- tetragonal Pb2OF2 [#137]: DFT-HSE06 calculated band gap 3.84 eV
- monoclinic HgMn3O6 [#10]: r2SCAN+U formation energy -1.59 eV per atom
- rhombohedral Cu2SeS3 [#148]: DFT-PBE net magnetic moment 0.00 μB per atom
- LiMnPO4 [Pnma]: DFT-HSE06 calculated least direct gap 5.54 eV, density 3.45 g/cm³ [measured: density = 3.34 g/cm³ (lithiophilite, printed as specific gravity)]
- hexagonal EuBeSiO4 [#173]: r2SCAN+rVV10 (remark: the magnetic order is undecided) net magnetic moment 1.00 μB per atom
- NeTl2Ca3O4 [P-3m1]: r2SCAN+rVV10 shear modulus 18.8 GPa, Young's modulus 47.2 GPa
- rhombohedral Rb2O [#166]: r2SCAN+rVV10 calculated least direct gap 1.73 eV
- monoclinic Ga7Te8I5 [#6]: DFT-r2SCAN formation energy -0.46 eV per atom
- NaLiTl2Te4 [I-42m]: HSEsol calculated least direct gap 0.82 eV, density 6.33 g/cm³
- hexagonal Ba2Zn3Ga [#191]: DFT-r2SCAN calculated band gap 0.00 eV
- rhombohedral MgCu4As2 [#166]: DFT-r2SCAN volume 14.8 Å³ per atom
- triclinic BeIn2I6 [#1]: the learned potential PET-MAD height above the crystal of the lowest other structure found, in a learned potential at its own relaxed structures 19 meV per atom
- monoclinic Na2(OH)2·3H2O [#8]: r2SCAN+rVV10 density 1.78 g/cm³, cohesive energy 3.57 eV/atom
- monoclinic Sr2CrSbO6 [#12]: DFT (r2SCAN) band gap of the r2SCAN run from which G0W0 starts 1.69 eV
- hexagonal CsCoBr3 [#194]: r2SCAN+U volume 32.0 Å³ per atom
- CsZn4P3 [P4/mmm], gap: HSE06, wavelength: 589, thickness: 500: r2SCAN with independent particles and HSE06's gap, at long wavelengths long-wave refractive index by independent particles 2.95, long-wave birefringence by independent particles 0.132